[HSE06] Sc5Ti3N8 (R-3m): density of states within about 0.4 eV of the Fermi level = 0.210 states/eV per atom, shear modulus (Hill average) = 196.8 GPa, Young's modulus (Hill average) = 468.1 GPa, elastic constant C11 = 512.9 GPa, elastic constant C12 = 120.6 GPa, elastic constant C13 = 117.5 GPa
[HSE06+D3(BJ)] trigonal Nb3W9S17ClTe6 (P31m, trigonal): density of states within about 0.4 eV of the Fermi level = 0.177 states/eV per atom
[SG4] ScCu5Ga7 (Cm), Si substituting for Ga (next to 4 Cu, 9 Ga and 1 Sc), 1 in 14: density of states within about 0.4 eV of the Fermi level = 0.267 states/eV per atom
[TM] tetragonal TaNbMo2 (P4/mmm, tetragonal), tungsten-on-tantalum substitution (W_Ta), 1 of 8 replaced: density of states within about 0.4 eV of the Fermi level = 0.676 states/eV per atom
[r²SCAN] Sr3Pd7Si2 (C2/m), Ga substituting for Si, 1 in 6: density of states within about 0.4 eV of the Fermi level = 0.373 states/eV per atom
[PBEsol] TaSn2 (P3112), neutral Ta-on-Sn antisite, 27-atom cell: density of states within about 0.4 eV of the Fermi level = 0.440 states/eV per atom
[r²SCAN-L] Ca3LaAu4 (Im-3m), neutral Ca interstitial, 32-atom cell: density of states within about 0.4 eV of the Fermi level = 0.672 states/eV per atom
[r²SCAN+SOC] La8P3NS3 (R-3m), Se substituting for S, 1 in 6: density of states within about 0.4 eV of the Fermi level = 0.603 states/eV per atom
[r²SCAN+SOC] tetragonal Hf7TiC8 (P4/mmm, tetragonal), phosphorus-on-carbon substitution (P_C) (site 1 of 4), 1 of 16 replaced: density of states within about 0.4 eV of the Fermi level = 0.141 states/eV per atom
[r²SCAN+SOC] tetragonal TaRhCu2 (I-4m2, tetragonal), neutral rhodium on the copper site (Rh_Cu) (site 1 of 2), periodic cell with 36 atoms: density of states within about 0.4 eV of the Fermi level = 0.491 states/eV per atom
[HSE06] tetragonal BaGa3Si (I4mm, tetragonal), neutral gallium on the silicon site (Ga_Si), periodic cell with 45 atoms: density of states within about 0.4 eV of the Fermi level = 0.212 states/eV per atom
[HSE06] tetragonal La2GaAl7 (P-4m2, tetragonal), thallium-on-aluminum substitution (Tl_Al) (site 3 of 5), Tl doping level: 14.3%: density of states within about 0.4 eV of the Fermi level = 0.424 states/eV per atom